Simulation summary

| formula | symmetry | system | functional | remark | result | measured |
|---|---|---|---|---|---|---|
| HfSnO$_4$ | Cmmm, no. 65 | -0.8% biaxial strain in the (010) plane | PET-OMat-S (machine-learned potential) | - | energy relative to the unstrained cell 2.731 meV/atom; mean in-plane stress, positive in tension -4.375 GPa | - |
| HfTa2Nb2N5 | R3m | - | r2SCAN | doubtful | density of states within about 0.2 eV of the Fermi level 0.426 states/eV per atom | - |
| Pb$_5$CdTe$_6$ | C2/m, no. 12 | +1% uniaxial strain along [100] | PBEsol | - | energy relative to the unstrained cell 0.476 meV/atom; uniaxial stress, positive in tension 0.459 GPa | - |
| ordered Hg$_{0.25}$Mg$_{0.75}$S | P3m1, no. 156 | - | SevenNet-0 (machine-learned potential) | - | volume 24.1 Å³/atom | - |
| ordered InGa$_{0.5}$Al$_{0.5}$Se$_3$ | Cm, no. 8 | - | PBE+D3 | doubtful: it includes the strain energy of another functional's geometry | energy of formation -0.59 eV/atom | - |
| niobium dioxide (NbO$_2$) | I4$_1$/a, no. 88 | -1.5% biaxial strain in the (001) plane | PBEsol | - | calculated smallest direct gap 0.384 eV | - |
| TaPt3S2Se6 | Pm | - | PBE+D3(BJ) | - | energy of formation -0.47 eV/atom | - |
| antimony telluride (Sb$_2$Te$_3$) | R-3m, no. 166 | -1% biaxial strain in the (0001) plane | PBE+D3(BJ) | - | lowest optical phonon at the zone centre (negative if imaginary) 52.09 cm⁻¹ | - |
| germanium disulfide (GeS$_2$) | Pa-3, no. 205 | - | RPBE+D3 | - | density of states within about 0.4 eV of the Fermi level 0.432 states/eV per atom; energy relative to the I-42d structure 379.9 meV/atom | - |
| ordered ZrS$_{1.75}$Se$_{0.25}$ | P3m1, no. 156 | - | PBE+D3(BJ) | - | mean electron mass 0.58 m_e | - |
| In3GaTe4 | I422 | +4.5% biaxial strain in the (001) plane, other dimensions held | PBE | - | hole mass (harmonic mean over directions) 0.464 m_e; energy relative to the unstrained cell 14.38 meV/atom; mean in-plane stress, positive in tension 1.589 GPa | - |
| V$_6$GaGe | Pm-3, no. 200 | +2% biaxial strain in the (001) plane | MACE-MPA-0 (machine-learned potential) | - | volume 13.7 Å³/atom | - |
| YSc$_2$GaN$_4$ | Cm, no. 8 | - | PET-MAD-S 1.6 (machine-learned potential) | - | energy of formation -1.59 eV/atom | - |
| ordered InP$_{0.5}$As$_{0.5}$ | P-4m2, no. 115 | +2.4% biaxial strain in the (001) plane | PET-MAD-S 1.6+D3(BJ) (machine-learned potential) | without LO-TO splitting | top optical phonon 293 cm-1 | - |
| ordered GaSe$_{0.25}$S$_{0.75}$ | P3m1, no. 156 | -2.4% biaxial strain in the (0001) plane, other dimensions held | GW (G0W0@PBE) | - | calculated smallest direct gap 2.990 eV | - |
| magnesium germanium nitride (MgGeN$_2$) | R3m, no. 160 | - | MACE-MPA-0 (machine-learned potential) | - | bulk modulus 123 GPa | - |
| YbZnS$_2$ | R-3m, no. 166 | - | LAK | 4f levels left out | hole mass (harmonic mean over directions) 0.654 m_e | - |
| AlRuN$_2$ | R-3m, no. 166 | - | PET-MAD-S 1.6 (machine-learned potential) | - | energy of formation -0.39 eV/atom | - |
| MnFe2Pd4Ni5 | Pmm2 | - | PET-OMat-S (machine-learned potential) | - | bulk modulus 137 GPa | - |
| HfGeSi$_2$O$_8$ | I-4m2, no. 119 | - | PW91 | - | mean electron mass 0.38 m_e | - |
| BaSc$_2$ZrO$_6$ | P2$_1$/c, no. 14 | - | MACE-MPA-0 (machine-learned potential) | - | shear modulus (Hill average) 38.69 GPa; Young's modulus (Hill average) 102.6 GPa | - |
| PbSnO2 | - | sheet | PBE | - | electron affinity 2.18 eV | - |
| Sn$_3$CuO$_4$ | P4mm, no. 99 | - | r²SCAN+rVV10 | - | net moment 0.12 μB/atom | - |
| NbSiC$_2$ | R3m, no. 160 | - | PBE | - | volume 12.4 Å³/atom | - |
| CaSnS$_2$ | R-3m, no. 166 | - | PBE | - | hole mass (harmonic mean over directions) 0.322 m_e | - |
| Bi3SbTe6 | C2/m | - | GFN1-xTB (tight binding) | - | energy relative to the Pm order -5.461 meV/atom | - |
| TiTaNbCo9 | P4mm | - | PBE | - | volume 11.8 Å³/atom | - |
| NbTiV$_2$Si$_4$ | Pmmm, no. 47 | +2% biaxial strain in the (010) plane | PBEsol | - | lattice constant a 3.480 Å; lattice constant b 4.195 Å; lattice constant c 7.610 Å; density 5.306 g/cm³; mean distance to the nearest neighbour 2.542 Å; shortest distance from Nb to its first shell of neighbours 2.658 Å | - |
| SnZn$_3$O$_4$ | P3m1, no. 156 | - | PBE | doubtful: it includes the strain energy of another functional's geometry | energy of formation -1.24 eV/atom | - |
| zinc germanium nitride (ZnGeN$_2$) | R3m, no. 160 | - | PBEsol0 | - | calculated band gap 1.16 eV | ZnGeN2 (orthorhombic, Pna21): band gap = 3.3 eV (direct) |
| VTaNbC$_3$ | I4mm, no. 107 | - | LDA | - | density of states within about 0.2 eV of the Fermi level 0.412 states/eV per atom | - |
| SnSiO4 | P-3m1 | - | PBE | - | energy of formation -1.80 eV/atom | - |